First-principles data

Q: What does TASK give for oxygen vacancy (V_O) in the vicinity of the SiO₂/GaN(1-100) interface (2.3 Å into the amorphous SiO2 from interface 1, at a site bonded to 2 Si) (remark: one site in one model; a metastable level in HSE06; the same calculation in HSE06 missed its lab check)?
A: The (+2/+1) charge transition level above the VBM of GaN is 1.49 eV and the (+1/0) charge transition level above the VBM of GaN is 0.95 eV.

Task: estimate the DFT-HSE06 result for Ga vacancy near the interface of coherently strained Al₀.₂₅Ga₀.₇₅N on GaN(0001) (4.2 Å into the GaN from interface 2, the N face, (000-1), of GaN against Al0.25Ga0.75N, at a site bonded to 4 N) (remark: one site in one model; this method missed its lab check).
Answer: (0/-1) charge transition level above the VBM of GaN 1.39 eV, (0/-1) charge transition level below the CBM of GaN 1.82 eV, (0/-1) charge transition level above the VBM of Al₀.₂₅Ga₀.₇₅N 1.56 eV, (0/-1) charge transition level below the CBM of Al₀.₂₅Ga₀.₇₅N 2.15 eV, (-1/-2) charge transition level above the VBM of GaN 1.82 eV and (-1/-2) charge transition level below the CBM of GaN 1.40 eV

Task: estimate the DFT-r2SCAN result for an O vacancy with 2 N in place of 2 O beside it near the interface of Al2O3 on GaN(0001) (0.8 Å into the amorphous Al2O3 from interface 1, the Ga face, (0001), of GaN against Al2O3) (remark: one site in one model; one charge is only metastable; the defect moves or rebonds away from this site; includes a wider rearrangement of the stack; its depth differs with its charge; the same calculation in HSE06 missed its lab check).
Answer: (0/-1) charge transition level above the VBM of GaN 4.79 eV and (0/-2) charge transition level above the VBM of GaN 3.39 eV

Q: What does DFT-r2SCAN give for an H interstitial near where Si₃N₄ meets the (1-100) face of GaN (2.2 Å into the GaN from interface 2, bonded to 1 N at charge +1, bonded to 3 Ga at charge -1) (remark: one site in one model; one charge is only metastable; its rebonding leaves an atom further out short of a bond; the defect moves or rebonds away from this site; the H stays a proton, with its electrons on the stack's own atoms; the same calculation in HSE06 missed its lab check)?
A: The (+1/0) charge transition level above the VBM of GaN is 2.63 eV.

Task: estimate the DFT-HSE06 result for an O interstitial near where HfO₂ meets the (0001) face of GaN (0.5 Å into the GaN from interface 1, the Ga face, (0001), of GaN against HfO2, bonded to 4 Ga at charge +1, bonded to 1 Ga + 1 Hf + 1 N at charge 0) (remark: one site in one model; includes a wider rearrangement of the stack; the defect moves or rebonds away from this site; its depth differs with its charge; this method missed its lab check).
Answer: (+1/0) charge transition level above the VBM of GaN 1.42 eV, (+1/0) charge transition level below the CBM of GaN 1.79 eV, +1/0 CTL referenced to the VBM of amorphous HfO₂ 2.47 eV and (+1/0) charge transition level below the CBM of amorphous HfO₂ 3.08 eV

Task: estimate the DFT-r2SCAN result for nitrogen vacancy (V_N) in the vicinity of the Al₂SiO₅/GaN(0001) interface (6.1 Å into the GaN from interface 2, the N face, (000-1), of GaN against Al2SiO5, at a site bonded to 4 Ga) (remark: one site in one model; a metastable level in HSE06; the same calculation in HSE06 missed its lab check).
Answer: (+2/+1) charge transition level above the VBM of GaN 0.22 eV

Q: What does DFT-r2SCAN give for Ga vacancy near the interface of coherently strained Al₀.₅Ga₀.₅N on GaN(0001) (6.2 Å into the GaN from interface 1, the Ga face, (0001), of GaN against Al0.5Ga0.5N, at a site bonded to 4 N) (remark: one site in one model; a metastable level in HSE06; the defect moves or rebonds away from this site; the same calculation in HSE06 missed its lab check)?
A: The (+3/+2) charge transition level above the VBM of GaN is 0.35 eV.